Relaxed structures from a DFT study of Be on Al's site at the As core of the perfect 60° dislocation in AlAs (F-43m)

They can include metastable forms and reference structures, such as a clean host or a free molecule. Learned potentials proposed many of the starting structures, and made any amorphous part.

The defect in the dipole's cell (Al287As288Be, charge +1), relaxed in r2SCAN:
576
Lattice="18.933 -19.7561 -0.9002 22.6942 19.7561 0.4501 0 0 16.0645" pbc="T T T"
As 24.804 -0.436 -0.281
As 23.013 -3.71 -0.011
Al 18.309 -2.873 -0.011
Al 25.322 -2.866 -0.018
Al 23.189 -6.175 0.127
As 30.355 -3.419 0.139
As 20.711 -16.891 0.176
Al 23.094 -16.077 0.157
As 23.227 -13.599 0.21
Al 25.585 -12.795 0.23
As 25.628 -10.295 0.212
Al 20.941 -9.465 0.219
Al 27.964 -9.435 0.241
As 20.881 -6.999 0.165
As 27.971 -6.914 0.174
Al 30.309 -5.986 0.229
As 16.088 -3.781 0.177
Al 16.14 -16.054 0.26
As 16.29 -13.6 0.334
Al 18.595 -12.756 0.264
As 18.634 -10.296 0.281
Al 16.263 -6.224 0.274
Al 14.067 -9.515 0.422
Al 32.9 -2.757 0.435
As 11.766 -10.291 0.53
As 14.007 -7.094 0.461
Al 11.618 -3.052 0.525
As 11.115 -0.683 0.546
As 40.563 -0.444 0.567
Al 35.973 0.441 0.631
As 7.13 -7.058 0.734
Al 9.439 -6.347 0.658
As 33.579 -0.359 0.692
As 9.409 -3.955 0.798
As 36.523 2.862 0.777
Al 5.196 -2.851 0.866
Al 32.185 3.946 0.943
Al 34.48 7.05 0.907
As 5.874 -0.456 1.036
Al 1.345 0.421 0.975
As 32.165 6.346 1.002
Al 8.332 0.356 1.101
As 29.922 3.113 1.056
Al 29.837 10.284 1.109
As 8.906 2.78 1.17
As 11.342 6.042 1.225
Al 27.575 7.076 1.168
As 13.679 9.47 1.23
As 27.537 9.499 1.195
Al 11.376 3.507 1.252
Al 25.446 3.737 1.345
As 25.32 6.182 1.287
Al 13.672 6.953 1.286
Al 20.721 6.985 1.346
As 20.684 9.448 1.317
Al 16.027 10.286 1.296
Al 22.992 10.287 1.287
As 23.054 12.746 1.316
As 16.096 12.772 1.299
Al 18.458 13.573 1.336
Al 25.361 13.603 1.274
As 16.245 2.85 1.414
As 23.2 2.854 1.443
Al 18.554 3.691 1.443
As 18.411 6.156 1.356
As 18.675 16.038 1.394
As 25.562 16.058 1.351
Al 21.06 16.885 1.392
Al 16.656 0.403 1.646
As 14.426 -0.521 1.678
As 21.316 -0.444 1.685
As 28.256 -0.365 1.717
Al 23.589 0.416 1.678
As 19.504 -3.717 2.019
As 26.614 -3.65 2.031
Al 21.784 -2.88 1.966
Al 30.249 0.917 1.995
As 24.402 -6.984 2.145
Al 28.96 -2.76 2.08
As 17.238 -16.909 2.244
Al 19.574 -16.051 2.193
Al 22.065 -12.76 2.218
As 22.112 -10.288 2.221
Al 24.44 -9.466 2.21
Al 19.702 -6.177 2.167
Al 26.725 -6.13 2.158
Al 14.907 -2.921 2.153
As 19.736 -13.589 2.254
As 29.124 -10.309 2.266
Al 17.493 -9.478 2.301
As 17.425 -7.028 2.276
As 31.483 -6.878 2.263
Al 15.192 -12.751 2.361
As 15.204 -10.314 2.415
Al 33.867 -6.131 2.4
As 34.039 -3.649 2.447
Al 12.856 -6.279 2.479
As 12.733 -3.861 2.512
Al 36.479 -2.863 2.5
Al 10.619 -9.514 2.562
As 10.582 -7.105 2.645
As 37.053 -0.44 2.612
Al 39.439 0.415 2.575
Al 32.657 0.697 2.74
Al 6.048 -6.213 2.766
Al 35.518 3.791 2.805
As 6.133 -3.778 2.876
Al 8.438 -3.074 2.867
As 33.226 3.065 2.922
As 35.586 6.22 2.896
As 2.358 -0.42 3.018
Al 4.751 0.429 3.027
Al 31.027 7.109 3.031
As 5.27 2.863 3.09
Al 28.771 3.903 3.092
As 30.991 9.518 3.096
As 8.998 -0.698 3.223
Al 7.693 3.629 3.156
As 7.796 6.121 3.161
As 28.736 6.312 3.158
Al 10.162 6.923 3.211
Al 12.509 10.347 3.219
Al 26.411 10.312 3.218
As 12.659 2.75 3.295
As 14.885 6.139 3.314
Al 24.172 7.008 3.301
As 17.196 9.452 3.312
As 24.126 9.458 3.289
Al 19.527 10.273 3.325
As 19.599 12.74 3.342
As 26.441 12.751 3.272
Al 21.93 13.579 3.333
As 26.6 2.905 3.355
Al 14.989 3.654 3.385
Al 22.043 3.704 3.442
As 21.889 6.159 3.358
Al 17.216 6.975 3.352
As 22.149 16.038 3.395
Al 24.493 16.91 3.372
Al 13.099 0.293 3.534
As 19.762 2.859 3.471
As 17.888 -0.443 3.684
As 24.801 -0.435 3.729
Al 20.154 0.413 3.679
Al 27.031 0.491 3.677
As 23.016 -3.712 4.001
Al 18.33 -2.876 4.014
Al 25.323 -2.865 3.997
Al 23.193 -6.179 4.142
As 20.673 -16.882 4.202
Al 23.042 -16.036 4.19
As 23.206 -13.57 4.234
As 25.621 -10.279 4.232
Al 20.947 -9.47 4.233
As 20.885 -7.003 4.178
As 27.969 -6.905 4.187
Al 30.309 -5.983 4.243
As 16.09 -3.751 4.163
As 30.356 -3.417 4.154
Al 16.151 -16.064 4.271
As 16.298 -13.609 4.348
Al 18.604 -12.766 4.278
Al 25.563 -12.773 4.257
As 18.642 -10.306 4.297
Al 27.957 -9.421 4.252
Al 16.265 -6.198 4.282
Al 14.065 -9.49 4.435
Al 32.904 -2.756 4.448
As 14.003 -7.059 4.471
Al 11.611 -3.002 4.526
As 11.096 -0.623 4.5
As 11.77 -10.283 4.552
As 40.475 -0.443 4.589
Al 35.99 0.436 4.636
Al 9.45 -6.346 4.69
As 33.593 -0.361 4.702
As 7.139 -7.058 4.751
As 36.531 2.858 4.789
As 9.43 -3.955 4.855
Al 5.163 -2.841 4.905
Al 34.484 7.056 4.925
Al 1.208 0.443 5.002
Al 32.187 3.947 4.957
As 32.169 6.347 5.015
As 5.769 -0.43 5.077
As 29.924 3.114 5.072
Al 29.843 10.285 5.124
As 8.861 2.773 5.187
As 11.327 6.036 5.238
Al 27.581 7.078 5.185
As 13.672 9.469 5.244
As 27.543 9.502 5.21
Al 8.223 0.358 5.26
Al 11.35 3.496 5.259
As 25.326 6.186 5.304
Al 13.66 6.952 5.297
As 20.681 9.448 5.334
Al 16.021 10.283 5.311
Al 22.989 10.287 5.305
As 23.046 12.745 5.335
As 16.088 12.769 5.314
Al 25.352 13.602 5.295
As 16.245 2.848 5.426
Al 25.455 3.741 5.363
As 18.409 6.156 5.371
Al 20.72 6.985 5.362
Al 18.449 13.57 5.35
As 18.654 16.035 5.407
As 25.539 16.056 5.377
Al 21.03 16.879 5.403
As 23.212 2.857 5.462
Al 18.557 3.691 5.456
As 14.418 -0.532 5.568
Al 16.662 0.4 5.642
As 21.355 -0.443 5.725
As 28.256 -0.363 5.733
Al 23.617 0.421 5.708
As 19.521 -3.721 6.038
As 26.614 -3.649 6.048
Al 21.8 -2.882 5.985
Al 30.255 0.914 5.997
Al 28.961 -2.759 6.096
Al 19.565 -16.046 6.228
As 22.112 -10.283 6.247
Al 24.441 -9.463 6.237
As 24.402 -6.982 6.166
Al 19.71 -6.179 6.182
Al 26.726 -6.13 6.178
Al 14.916 -2.913 6.151
As 17.232 -16.912 6.271
As 19.734 -13.586 6.282
Al 22.062 -12.753 6.253
As 29.114 -10.291 6.274
Al 17.496 -9.474 6.312
As 17.428 -7.022 6.28
As 31.48 -6.878 6.279
Al 15.196 -12.751 6.37
As 15.208 -10.311 6.419
Al 33.864 -6.132 6.417
Al 12.853 -6.253 6.493
As 12.725 -3.823 6.523
As 34.032 -3.651 6.465
Al 36.47 -2.866 6.521
Al 10.624 -9.507 6.586
As 37.031 -0.442 6.64
Al 39.405 0.417 6.615
As 10.586 -7.094 6.681
Al 32.663 0.695 6.748
Al 6.055 -6.211 6.777
Al 35.522 3.786 6.817
As 6.148 -3.772 6.889
Al 8.453 -3.041 6.915
As 33.228 3.065 6.937
As 35.591 6.215 6.908
As 2.231 -0.416 7.018
Al 4.574 0.465 6.983
Al 31.033 7.104 7.045
As 5.226 2.873 7.102
Al 28.774 3.902 7.11
As 31 9.512 7.106
Al 7.654 3.631 7.175
As 7.779 6.124 7.177
As 28.741 6.31 7.174
Al 10.136 6.95 7.205
Al 12.505 10.348 7.233
Al 26.414 10.312 7.233
As 12.645 2.761 7.298
As 14.878 6.145 7.325
Al 24.173 7.007 7.316
As 17.189 9.45 7.327
As 24.127 9.458 7.304
Al 19.52 10.269 7.341
As 26.446 12.752 7.287
Al 21.914 13.572 7.348
As 8.949 -0.641 7.444
As 26.604 2.905 7.374
Al 14.981 3.664 7.385
As 21.888 6.158 7.373
Al 17.213 6.974 7.365
As 19.585 12.736 7.357
As 22.109 16.031 7.409
Al 24.439 16.905 7.378
Al 13.19 0.315 7.455
As 19.763 2.857 7.484
Al 22.045 3.703 7.456
As 17.876 -0.446 7.692
Al 20.148 0.412 7.692
Al 27.04 0.493 7.7
As 24.813 -0.434 7.758
As 23.019 -3.71 8.025
Al 18.339 -2.877 8.025
Al 25.327 -2.865 8.018
As 20.677 -16.884 8.234
Al 23.054 -16.048 8.235
As 20.885 -6.999 8.198
As 27.969 -6.91 8.207
Al 23.193 -6.175 8.162
As 16.101 -3.751 8.162
As 30.354 -3.418 8.172
Al 16.145 -16.062 8.293
As 23.211 -13.579 8.265
Al 18.599 -12.759 8.299
Al 25.572 -12.789 8.294
As 18.638 -10.298 8.315
As 25.624 -10.291 8.257
Al 20.945 -9.465 8.255
Al 27.958 -9.429 8.277
Al 16.275 -6.2 8.291
Al 30.308 -5.984 8.262
As 16.295 -13.606 8.364
Al 14.071 -9.495 8.441
As 14.014 -7.063 8.467
Al 32.901 -2.756 8.468
As 11.215 -0.613 8.521
As 11.777 -10.293 8.564
Al 11.629 -3.042 8.58
As 40.461 -0.445 8.623
As 7.152 -7.073 8.75
Al 9.449 -6.316 8.72
As 33.583 -0.359 8.723
Al 35.98 0.437 8.665
As 36.527 2.858 8.808
As 9.414 -3.908 8.918
Al 5.1 -2.884 8.893
Al 34.487 7.048 8.938
As 5.539 -0.445 8.985
Al 1.188 0.447 9.046
Al 32.189 3.947 8.974
As 32.17 6.348 9.035
As 29.926 3.114 9.09
Al 29.852 10.272 9.132
As 8.815 2.74 9.191
Al 11.291 3.579 9.224
As 11.3 6.088 9.224
Al 27.58 7.075 9.198
As 27.546 9.497 9.223
As 25.324 6.182 9.319
Al 13.654 6.952 9.31
As 20.675 9.441 9.348
As 13.669 9.468 9.26
Al 16.018 10.28 9.328
Al 22.982 10.278 9.319
As 23.032 12.735 9.348
As 16.084 12.766 9.331
Al 25.336 13.584 9.305
Al 7.846 0.394 9.369
As 16.243 2.854 9.42
Al 25.451 3.737 9.38
As 18.405 6.153 9.384
Al 20.716 6.98 9.377
Al 18.444 13.566 9.37
As 18.645 16.032 9.429
As 25.488 16.037 9.376
Al 21.018 16.877 9.429
As 14.424 -0.531 9.547
As 23.207 2.854 9.479
Al 18.558 3.691 9.466
Al 16.656 0.419 9.639
As 21.337 -0.444 9.745
Al 23.606 0.418 9.726
As 28.259 -0.363 9.755
Al 21.793 -2.882 10.005
Al 30.252 0.919 10.032
As 19.512 -3.719 10.061
As 26.617 -3.65 10.068
Al 14.927 -2.917 10.146
Al 28.963 -2.76 10.115
As 24.403 -6.981 10.184
Al 19.706 -6.177 10.201
Al 26.727 -6.131 10.196
As 17.228 -16.908 10.292
Al 19.561 -16.045 10.252
As 19.731 -13.584 10.3
Al 22.06 -12.753 10.274
As 22.111 -10.282 10.265
As 29.122 -10.305 10.301
Al 17.493 -9.469 10.33
Al 24.44 -9.462 10.254
As 17.423 -7.016 10.301
As 31.481 -6.878 10.296
Al 15.194 -12.751 10.385
As 15.207 -10.312 10.431
Al 33.865 -6.131 10.435
Al 12.872 -6.295 10.501
As 12.768 -3.871 10.531
As 34.034 -3.649 10.484
Al 36.473 -2.864 10.546
Al 10.625 -9.524 10.593
As 10.6 -7.114 10.677
As 37.035 -0.44 10.667
Al 12.484 0.372 10.688
Al 39.414 0.418 10.653
Al 6.043 -6.282 10.773
As 6.096 -3.868 10.846
Al 32.66 0.696 10.773
Al 35.521 3.786 10.837
Al 8.323 -2.981 10.943
As 35.59 6.215 10.926
Al 4.574 0.441 11.005
As 33.228 3.065 10.955
As 2.233 -0.428 11.057
As 5.277 2.841 11.133
Al 28.772 3.904 11.126
Al 31.03 7.108 11.064
As 30.995 9.518 11.13
As 12.56 2.805 11.203
Al 7.749 3.59 11.237
As 7.8 6.095 11.214
As 28.738 6.313 11.191
Al 26.404 10.289 11.245
As 14.862 6.114 11.334
Al 10.158 6.93 11.252
Al 24.165 6.995 11.332
As 17.184 9.435 11.343
As 24.117 9.443 11.319
Al 12.509 10.348 11.253
As 26.428 12.721 11.294
As 26.602 2.905 11.39
Al 14.944 3.618 11.364
As 21.879 6.148 11.389
Al 17.199 6.953 11.378
Al 19.515 10.259 11.357
As 19.583 12.728 11.375
Al 21.912 13.565 11.366
As 22.107 16.026 11.43
Al 24.438 16.891 11.4
As 19.746 2.85 11.501
Al 22.033 3.693 11.474
As 8.142 -0.555 11.658
As 17.832 -0.456 11.693
Al 20.119 0.406 11.71
Al 27.035 0.493 11.716
As 24.807 -0.435 11.774
As 23.017 -3.711 12.04
Al 18.315 -2.887 12.046
Al 25.325 -2.866 12.034
As 20.685 -16.881 12.25
Al 23.066 -16.059 12.233
As 20.882 -6.998 12.216
As 27.971 -6.912 12.225
Al 23.191 -6.176 12.178
As 16.068 -3.739 12.199
As 30.356 -3.419 12.19
Al 16.142 -16.057 12.313
As 23.218 -13.587 12.276
Al 18.596 -12.757 12.316
Al 25.577 -12.782 12.301
As 18.636 -10.297 12.331
As 25.625 -10.286 12.269
Al 20.942 -9.464 12.272
Al 27.963 -9.431 12.295
Al 16.263 -6.192 12.311
Al 30.31 -5.985 12.279
As 16.291 -13.602 12.381
Al 14.071 -9.509 12.457
As 14.013 -7.084 12.49
Al 32.902 -2.757 12.486
As 11.773 -10.297 12.58
Al 11.728 -3.05 12.587
Al 9.474 -6.3 12.695
As 33.584 -0.359 12.743
As 40.498 -0.441 12.655
Al 35.98 0.438 12.686
As 7.162 -7.035 12.779
As 9.481 -3.88 12.822
As 5.837 -0.6 12.814
As 11.871 -0.608 12.784
As 36.525 2.86 12.827
Al 5.121 -2.979 12.864
Al 32.186 3.946 12.99
Al 34.484 7.045 12.955
Al 1.243 0.441 13.096
As 29.923 3.113 13.104
As 32.167 6.345 13.051
Be 9.461 0.477 13.242
As 9.047 2.71 13.205
Al 27.581 7.083 13.217
As 27.55 9.509 13.241
Al 29.853 10.3 13.158
Al 11.386 3.552 13.282
As 11.374 6.072 13.265
As 25.325 6.186 13.335
Al 13.689 6.97 13.332
As 13.685 9.481 13.276
Al 16.03 10.29 13.344
Al 22.977 10.267 13.335
As 16.094 12.774 13.348
Al 25.337 13.561 13.318
As 16.179 2.836 13.432
Al 25.449 3.739 13.396
As 18.389 6.132 13.4
Al 20.703 6.965 13.393
As 20.669 9.429 13.365
As 23.031 12.723 13.363
Al 18.453 13.572 13.388
As 18.661 16.037 13.449
As 25.496 16.008 13.384
As 23.204 2.855 13.494
Al 18.518 3.662 13.479
Al 21.038 16.882 13.457
Al 16.521 0.392 13.582
Al 23.597 0.419 13.739
As 14.235 -0.63 13.827
As 21.327 -0.446 13.752
As 28.256 -0.365 13.768
Al 21.787 -2.883 14.017
Al 30.249 0.917 14.042
As 19.506 -3.718 14.074
As 26.615 -3.652 14.083
Al 28.961 -2.761 14.13
As 24.402 -6.982 14.199
Al 19.701 -6.177 14.218
Al 26.727 -6.133 14.211
Al 14.89 -3.008 14.243
As 17.23 -16.904 14.306
Al 19.565 -16.042 14.262
As 19.731 -13.582 14.314
Al 22.063 -12.757 14.282
As 22.111 -10.285 14.278
As 29.13 -10.309 14.315
Al 17.489 -9.47 14.345
Al 24.44 -9.463 14.267
As 17.419 -7.018 14.315
As 31.485 -6.878 14.313
Al 15.191 -12.75 14.405
As 15.203 -10.313 14.455
Al 12.855 -6.351 14.53
Al 33.869 -6.13 14.452
As 34.038 -3.649 14.501
Al 10.61 -9.528 14.604
As 12.726 -3.954 14.583
Al 36.478 -2.862 14.562
As 10.568 -7.121 14.684
As 37.041 -0.438 14.683
Al 39.422 0.419 14.668
Al 6.065 -6.195 14.807
Al 32.656 0.697 14.788
As 6.173 -3.753 14.886
Al 8.485 -2.993 14.874
Al 35.517 3.789 14.854
As 35.586 6.217 14.944
As 2.484 -0.434 15.006
Al 4.953 0.408 15.02
As 33.225 3.066 14.971
As 9.165 -0.628 15.12
As 5.348 2.849 15.101
Al 28.769 3.9 15.141
Al 31.024 7.102 15.079
As 30.984 9.509 15.147
Al 7.799 3.591 15.166
As 7.822 6.096 15.196
As 28.733 6.308 15.207
As 12.663 2.746 15.341
Al 10.178 6.924 15.258
Al 24.167 7.003 15.347
As 24.127 9.455 15.335
Al 12.515 10.347 15.269
Al 26.415 10.314 15.264
As 26.455 12.755 15.315
As 26.599 2.903 15.405
Al 14.978 3.649 15.442
As 14.888 6.138 15.362
As 21.88 6.15 15.404
Al 17.216 6.97 15.402
As 17.196 9.449 15.36
Al 19.526 10.27 15.374
As 19.599 12.739 15.39
Al 21.931 13.576 15.383
As 22.157 16.037 15.443
Al 24.506 16.908 15.416
As 19.735 2.848 15.512
Al 22.025 3.692 15.486
As 17.771 -0.451 15.678
Al 13.104 0.303 15.744
Al 20.078 0.397 15.697
Al 27.032 0.491 15.729
